DFT results

CdMgZnSSe2 (Cc) was studied in r2SCAN meta-GGA, where its harmonic average of the effective mass of holes over crystal directions equals 0.411 m_0, its highest Γ-point phonon frequency of the simulation cell equals 340.0 cm⁻¹ and its ΔH$_{mix}$ relative to CdZn$_2$SSe$_2$ (Imm2) and CdMg$_2$SSe$_2$ (Imm2) equals 4.923 meV atom⁻¹.
Within HISS+SOC, hexagonal BaISe$_6$Tl (P$\bar{6}$m2) is found to have a cell volume per atom of 36.1 Å^3/atom.
Hf2TaReS4Se4 (C2/m) was studied in rVV10, where its cell volume per atom equals 22.1 Å^3/atom.
CdGa2SiO6 (R3) was studied in SCAN (remark: doubtful), where its harmonic average of the effective mass of holes over crystal directions equals 1.990 m_0.
Within r2SCAN+D4, triclinic Br$_4$H$_2$IIn (P1) (remark: doubtful) is found to have a harmonic average of the effective mass of holes over crystal directions of 1.895 m_0.
Within r2SCAN meta-GGA, orthorhombic titanium orthosilicate (C222$_1$) (remark: doubtful) is found to have a m$_e$* of 3.81 m_0.
Within DFT (PBEsol), rhombohedral Lu$_6$O$_{12}$Te (R$\bar{3}$) is found to have a cell volume per atom of 12.7 Å^3/atom.
orthorhombic AlGa$_4$N$_4$Sb (Imm2) was studied in HSE06 hybrid DFT, where its calculated band gap equals 0.00 eV.
tetragonal HgNa$_2$S$_2$ (I4/mmm) (keeping the Na$_2$HgSe$_2$ lattice) was studied in N12, where its calculated E$_g$ (direct) equals 1.818 eV.
Within r2SCAN meta-GGA, tetragonal Al$_4$InSb$_5$ (I$\bar{4}$) (keeping the GaAl$_4$Sb$_5$ lattice) is found to have a lowest zone-center optical phonon frequency (negative if imaginary) of 67.75 cm⁻¹, a relative permittivity ε$_r$ (electronic contribution, averaged over directions) of 10.62 and a mean long-wavelength refractive index of 3.259.
Within r2SCAN meta-GGA, Ga2AlN3 (I-4m2) (-0.8% uniaxial strain along [110]) is found to have an avg. transverse strain ε$_T$ of 0.282 %.
Within HSE06 hybrid DFT, trigonal Cd$_2$HgTe$_4$Zn (P3m1) (+6.75% [0001]/[11$\bar{2}$0] shear strain) is found to have a calculated E$_g$ (direct) of 0.933 eV, a strain energy per atom of 6.614 meV atom⁻¹ and a shear stress σ$_s$ of 0.926 GPa.
Within HSE06 hybrid DFT, trigonal Cd$_3$HgS$_2$Te$_2$ (P3m1) ([0001] axis strained uniaxially by +2%) (remark: doubtful: the gap is so narrow that the bands may be crossed or inverted) is found to have a calculated band gap of 0.12 eV.
Within DFT (PBEsol), rhombohedral Mo$_3$Nb$_2$ (R$\bar{3}$m) (at a pressure of 2 GPa) is found to have an electronic DOS in a window of about ±0.2 eV centered on the Fermi energy of 0.576 states/eV per atom.
trigonal Al$_3$InN$_4$ (P3m1) ([0001] axis strained uniaxially by +1%) was studied in DFT (PBEsol), where its cell volume per atom equals 11.7 Å^3/atom.
tetragonal Al$_3$AsP$_2$ (I$\bar{4}$m2) was studied in GFN1-xTB (tight binding), where its elastic stiffness constant C$_{44}$ equals 45.49 GPa, its Hill-averaged Poisson ratio equals 0.285, its H$_V$ (empirical estimate) equals 5.250 GPa, its polycrystalline longitudinal sound velocity equals 6.416 km s⁻¹, its polycrystalline transverse sound velocity equals 3.518 km s⁻¹ and its Θ$_D$ (elastic) equals 420.2 K.